Formula  Space group  System  Theory  Result
Br8 Ca1 Sr3  I4/mmm  +3% uniaxial strain along [001]  evGW0@PBEsol  calculated band gap 5.87 eV
C1 N1 Ta1 Zr2  C2  on the lattice of Zr2VCN  GGA-PBEsol  electron-phonon coupling constant λ 0.289; electrons' mean free path at 300 K 7.782 nm
Ir1 Sn1 V1  F-43m  -  r²SCAN  density 10.83 g/cm³; mean distance to the nearest neighbour 2.622 Å; lattice constant a 6.055 Å; mean distance from the Sn site to its 4 nearest neighbours 2.622 Å
Cr1 Ga4  Im-3m  -  HISS  calculated band gap 0.00 eV